At the PBEsol level, tetragonal Pd₂CuIn (space group P4/mmm, No. 123) ((110) in-plane biaxial strain of +1%) (remark: doubtful) shows a Fermi velocity averaged over the Fermi surface of 6.054 10⁵ m/s.

According to PBEsol+SOC, HfZrN2 (space group P-6m2) (remark: doubtful) has a Fermi velocity averaged over the Fermi surface of 4.685 10⁵ m/s.

At the r²SCAN level, tetragonal Au₂InBi (space group P4/mmm, No. 123) (uniaxially strained by -2.25% along [100]) (remark: doubtful) shows a Fermi velocity averaged over the Fermi surface of 10.25 10⁵ m/s.

At the LDA level, tetragonal P (space group I4/mmm, No. 139) (remark: doubtful) shows a Fermi velocity averaged over the Fermi surface of 13.22 10⁵ m/s.

According to LDA, B2 IrAl (space group Pm-3m) (remark: doubtful) has a Fermi velocity averaged over the Fermi surface of 3.966 10⁵ m/s.

At the SCAN level, cubic Au₃Sn (space group Fm3̄m, No. 225) (remark: doubtful) shows a Fermi velocity averaged over the Fermi surface of 11.00 10⁵ m/s.

At the r²SCAN level, cubic MgAu₂Ga (space group Fm3̄m, No. 225) ((001) in-plane biaxial strain of +2.4%) (remark: doubtful) shows a Fermi velocity averaged over the Fermi surface of 11.43 10⁵ m/s.

At the LDA level, trigonal InAlNSb (space group P3m1, No. 156) (remark: doubtful) shows a Fermi velocity averaged over the Fermi surface of 3.983 10⁵ m/s.

According to r2SCAN-L, cubic PuAl₃ (space group Pm3̄m, No. 221) (remark: not the ground state) has a Fermi velocity averaged over the Fermi surface of 2.013 10⁵ m/s.

According to v2-sregTM, AgCu (space group P4/mmm) (remark: doubtful) has a Fermi velocity averaged over the Fermi surface of 11.79 10⁵ m/s.

According to optB88-vdW, hexagonal close-packed Ta (remark: doubtful) has a Fermi velocity averaged over the Fermi surface of 4.557 10⁵ m/s.

According to MN15-L, alpha-Ta2C (space group P-3m1) (remark: doubtful) has a Fermi velocity averaged over the Fermi surface of 4.538 10⁵ m/s.